{"formula": "Te₂S", "sg": "C2", "xc": "PBE+D3(BJ)", "mean nearest-neighbour (NN) distance of sulfur for a coordination number of 2 [angstrom]": 2.560, "mean nearest-neighbour (NN) distance of tellurium for a coordination number of 2 [angstrom]": 2.721}
{"formula": "As₃P", "sg": "R-3m", "case": "(10-11) slab, 10.8 Å thick film", "xc": "LDA", "work function Φ [eV]": 4.8}
{"formula": "rutile VO₂", "case": "(001) slab, 7.1 Å thick film", "xc": "PBE", "near-Fermi-level density of states (DOS, window half-width ≈ 0.2 eV) [states/eV per atom]": 0.450, "electron spin polarization in an energy window around EF [%]": 96.40, "maximum local spin moment [μB]": 0.994}
{"formula": "V₂MoRu", "sg": "Fm-3m", "case": "(110) slab, 4.2 Å thick film", "xc": "PBEsol", "near-Fermi-level density of states (DOS, window half-width ≈ 0.2 eV) [states/eV per atom]": 1.051}
{"formula": "Li3Al2GaO6", "sg": "C2/m", "xc": "PBE", "cell volume per atom [Å³ per atom]": 9}
{"formula": "In₆Sb₃PAs₂", "sg": "P3m1", "xc": "PET-OMAD-S+D3(BJ) (machine-learned potential)", "shear modulus (VRH average) [GPa]": 21.44, "aggregate Young's modulus Y (VRH) [GPa]": 56.68, "single-crystal elastic constant C11 [GPa]": 85.29, "single-crystal elastic constant C12 [GPa]": 36.59, "single-crystal elastic constant C13 [GPa]": 34.78, "single-crystal elastic constant C33 [GPa]": 93.85}
{"formula": "B2AsSb", "sg": "R3m", "xc": "PBE", "cell volume per atom [Å³ per atom]": 16}
{"formula": "GeBiSb₃Te₇", "sg": "P3m1", "case": "neutral antisite bismuth on the tellurium sublattice (Bi_{Te}) (site 6 of 7), 36-atom simulation cell", "xc": "rVV10", "average displacement of first-nearest-neighbor atoms away from the defect site [angstrom]": -0.028, "maximum host-atom displacement [angstrom]": 0.058}
{"formula": "SnSi₂Ge₃", "sg": "Cm", "case": "neutral antisite tin on the silicon sublattice (Sn_{Si}) (next to 2 Ge, 1 Si and 1 Sn), relative to the pure elements, supercell of 36 atoms", "xc": "PW91", "remark": "doubtful: it includes the strain energy of another functional's geometry", "energy of formation [eV]": 0.5}
{"formula": "InGa₂P₃", "sg": "Imm2", "case": "(010) slab, 11.8 Å thick film", "xc": "WC", "electron affinity χ [eV]": 4.5}
{"formula": "LaLuO₃", "sg": "P3m1", "case": "(11-20) slab, 7.5 Å thick film", "xc": "HSE06@PBE", "computed direct band gap [eV]": 4.647, "observed": "bulk LaLuO3 (perovskite, Pnma): optical gap = 5.6 eV"}
{"formula": "Ga₄N₃P", "sg": "P3m1", "case": "germanium replacing phosphorus (Ge_{P}), sublattice concentration 1/4", "xc": "r²SCAN", "remark": "doubtful: it includes the strain energy of another functional's geometry", "substitutional energy [eV]": 1.3}
{"formula": "ordered W₀.₅Mo₀.₅", "sg": "Imma", "case": "(001) slab, 8.9 Å thick film", "xc": "r²SCAN", "work function Φ [eV]": 4.8}
{"formula": "ordered Hf₀.₅Zr₀.₅O₂", "sg": "I-4m2", "xc": "optB88-vdW", "computed VBM–CBM gap [eV]": 4.1}
{"formula": "HfTiN2", "sg": "Pmmn", "case": "(010) surface, 4.4 Å film", "xc": "r²SCAN", "near-Fermi-level density of states (DOS, window half-width ≈ 0.2 eV) [states/eV per atom]": 0.432}
{"formula": "akimotoite (MgSiO3)", "sg": "R-3", "case": "(10-11) surface, 7.9 Å film", "xc": "r²SCAN+rVV10", "remark": "doubtful: it includes the strain energy of another functional's geometry", "surface energy [J/m²]": 2.1}